DFT results

r²SCAN+rVV10 gives the reaction Cl* → Cl(g) (desorption of a radical) at a surface Al atom on otherwise clean AlSb(110) surface (an adjacent Sb free of adsorbates, cell area 1.61 nm²) (remark: not checked against measurements) a desorption energy of 3.46 eV.
rev-vdW-DF2//r²SCAN+rVV10 gives the reaction H* → H(g) (desorption of a radical) at a surface As atom on otherwise clean AlAs(001)-c(4×4)β (a neighbouring As bears nothing, the dimer is the middle one of its block, 1.28 nm² cell) (remark: not checked against measurements; includes a rearrangement of the surface; the surface rearranged as it relaxed) a desorption energy of 1.74 eV.
HSE06-D3(BJ)//r²SCAN+rVV10 gives the reaction NH2* → NH2(g) (desorption of a radical) at a surface C atom on otherwise H-terminated diamond (110) surface (H on an adjacent C, 1.07 nm² surface cell) (remark: not checked against measurements) a desorption energy of 3.21 eV.
HSE06-D3(BJ)//r²SCAN+rVV10 predicts that the reaction C2H5* → C2H5(g) (desorption of a radical) at a surface In atom on InN(0001) with H background coverage around the reaction site (H coverage of 3/4 monolayer, adjacent In-H group, surface supercell of 1.30 nm²) (remark: not checked against measurements) has a desorption energy of 2.28 eV.
rev-vdW-DF2//r²SCAN+rVV10 gives the reaction Cl* → Cl(g) (desorption of a radical) at a surface Ga atom on otherwise clean GaAs(111)A-2×2 (a neighbouring As bears nothing, 1.66 nm² cell) (remark: not checked against measurements) a desorption energy of 3.05 eV.